Crystal & Symmetry & Theory & Result \\
\hline
Hf$_2$Pd$_3$Zn & P4mm, tetragonal & the Boltzmann equation for a metal (on r2SCAN's electron-phonon coupling, with PBEsol's spin-orbit correction) & electron MFP at room temperature (r²SCAN, incl. SOC correction if any) 11.2 nm; intrinsic (phonon-limited) resistivity ρ$_e$-ph at room temperature (r²SCAN plus SOC correction, if any) 24.19 micro-ohm cm; 300 K resistivity of 8-nm-wide square nanowires from r2SCAN, corrected for spin-orbit interaction where applicable 32.5 micro-ohm cm; τ$_{Drude}$ (300 K, r2SCAN, SOC-corrected where applicable) 16.1 fs; maximum-to-minimum directional resistivity ratio 2.51; minimum eigenvalue of the electron-phonon resistivity tensor ρ$_e$-ph at room temperature 19.34 micro-ohm cm \\
Cu$_2$CdSiSeS$_3$ & Pmn2$_1$, orthorhombic & r2SCAN meta-GGA & magnetization M 0.00 Bohr magnetons per atom \\